Calculated properties

Calculations on one impact of a neutral 15 eV He atom on clean (100) surface of tungsten (normal incidence, impact parameters 1.41 and 1.74 Å to two top-layer W atoms, slab at 0 K, depth measured from the topmost host atom, positive inward) with r2SCAN molecular dynamics (remark: one trajectory, not a mean) yield a kinetic energy of the slab (at 0.5 fs) of 0.00 eV, a kinetic energy of the slab (at 2.9 fs) of 0.00 eV, a kinetic energy of the slab (at 5.4 fs) of 0.00 eV, a kinetic energy of the slab (at 7.8 fs) of 0.00 eV, a kinetic energy of the slab (at 10.5 fs) of 0.01 eV and a kinetic energy of the slab (at 13.5 fs) of 0.05 eV.

With r2SCAN molecular dynamics, we obtain for one impact of a neutral 15 eV Ar atom on Cl-Si(100)(2×1) with one Si-Cl bond on each dimer atom (incident along the normal, aimed at a point 0.1 Å from the highest Si atom, on a line that passes 0.75 Å from Cl 1.9 Å above the top and 0.10 Å from Si at the top, slab at 0 K, depths below the host's highest atom, negative above it) (remark: one trajectory, not a mean) a kinetic energy of the slab (at 477.9 fs) of 3.66 eV.

Calculations on one impact of a neutral 14.3 eV Xe atom on clean (111) surface of platinum (projectile launched 45° from the normal, aimed to miss one top-layer platinum atom by 1.61 Å and another by 0.84 Å, 0 K substrate, depths taken from the highest host atom, negative above it) with r2SCAN molecular dynamics (remark: one trajectory, not a mean) yield a kinetic energy of the slab (at 1.3 fs) of 0.00 eV, a kinetic energy of the slab (at 16.5 fs) of 0.00 eV, a kinetic energy of the slab (at 30.6 fs) of 0.00 eV, a kinetic energy of the slab (at 44.8 fs) of 0.00 eV, a kinetic energy of the slab (at 59 fs) of 0.01 eV and a kinetic energy of the slab (at 74 fs) of 0.32 eV.

Calculations on one impact of a neutral 56 eV Ar atom on (0001) facet of a graphite crystal (incident along the normal, aimed at a point 0.1 Å from the highest C atom, on a line that passes 0.10 Å from C at the top and 1.36 Å from C at the top, slab at 0 K, depths below the host's highest atom, negative above it) with r2SCAN molecular dynamics (remark: the total energy wasn't well conserved; one trajectory, not a mean) yield a kinetic energy of the slab (at 0.8 fs) of 0.00 eV, a kinetic energy of the slab (at 4.7 fs) of 0.00 eV, a kinetic energy of the slab (at 8.7 fs) of 0.03 eV, a kinetic energy of the slab (at 12.9 fs) of 0.74 eV, a kinetic energy of the slab (at 16.7 fs) of 7.71 eV and a kinetic energy of the slab (at 18.7 fs) of 17.92 eV.